Crystal & Symmetry & Method & Volume [Å³/atom] \\
\hline
IrCo$_2$Al$_2$Ga & I4/mmm & SevenNet-l3i5 (machine-learned potential) & 12.5 \\